Computed values

scalar-relativistic ωB97M-V predicts that the Kr + Sn system (two neutral atoms in free space) (lowest-lying state found, classical elastic scattering, repulsive part of the interaction, vs. relative kinetic energy) (remark: not checked against measurements) has a σm at 100 eV of 5.25 Å², a σm at 300 eV of 3.22 Å², a σm at 1000 eV of 1.79 Å² and a σm at 3000 eV of 0.932 Å². scalar-relativistic LDA predicts that the W + Bi system (two neutral atoms in free space) (lowest-lying state found, classical elastic scattering, repulsive part of the interaction, vs. relative kinetic energy) (remark: not checked against measurements) has a σm at 100 eV of 6.02 Å², a σm at 300 eV of 3.95 Å², a σm at 1000 eV of 2.32 Å² and a σm at 3000 eV of 1.35 Å². scalar-relativistic Hartree-Fock gives the H + N system (two neutral atoms in free space) (lowest-lying state found, classical elastic scattering, repulsive part of the interaction, vs. relative kinetic energy) (remark: not checked against measurements) a σm at 100 eV of 0.385 Å², a σm at 300 eV of 0.144 Å² and a σm at 1000 eV of 0.0335 Å². scalar-relativistic ωB97M-V gives the In + Sb system (two neutral atoms in free space) (lowest-lying state found, classical elastic scattering, repulsive part of the interaction, vs. relative kinetic energy) (remark: not checked against measurements) a σm at 100 eV of 5.45 Å², a σm at 300 eV of 3.59 Å², a σm at 1000 eV of 2.05 Å² and a σm at 3000 eV of 1.11 Å². scalar-relativistic LDA gives the O + I system (two neutral atoms in free space) (lowest-lying state found, classical elastic scattering, repulsive part of the interaction, vs. relative kinetic energy) (remark: not checked against measurements) a σm at 100 eV of 3.13 Å², a σm at 300 eV of 1.88 Å², a σm at 1000 eV of 0.915 Å² and a σm at 3000 eV of 0.419 Å². scalar-relativistic LDA predicts that the Sn + Bi system (two neutral atoms in free space) (lowest-lying state found, classical elastic scattering, repulsive part of the interaction, vs. relative kinetic energy) (remark: not checked against measurements) has a σm at 100 eV of 5.91 Å², a σm at 300 eV of 3.94 Å², a σm at 1000 eV of 2.31 Å² and a σm at 3000 eV of 1.29 Å². scalar-relativistic ωB97M-V predicts that the Kr + Pt system (two neutral atoms in free space) (lowest-lying state found, classical elastic scattering, repulsive part of the interaction, vs. relative kinetic energy) (remark: not checked against measurements) has a σm at 100 eV of 4.98 Å², a σm at 300 eV of 3.27 Å², a σm at 1000 eV of 1.88 Å² and a σm at 3000 eV of 1.03 Å². scalar-relativistic r2SCAN predicts that an isolated pair of neutral Sr and Y atoms (lowest electronic state found, classical scattering by the repulsive part of the potential, by centre-of-mass energy) (remark: not checked against measurements) has a σm at 100 eV of 5.16 Å², a σm at 300 eV of 3.13 Å², a σm at 1000 eV of 1.62 Å² and a σm at 3000 eV of 0.840 Å².